When S2Se4TaW2 (R3m) is calculated with HSE, the highest Ta on-site moment magnitude within atom-centered spheres is 0.38 μB. When RhRu3 (P-6m2) is calculated with r²SCAN, the cell volume per atom is 13.6 Å³/atom. When B4O9Sn3 (P21/c) is calculated with r²SCAN, the cell volume per atom is 13.2 Å³/atom. When Ge2HoMn2 (I4/mmm) is calculated with r²SCAN, the magnitude of C_Q(Ge) is 42.0 MHz and the highest pure quadrupole resonance frequency of germanium is 7.01 MHz.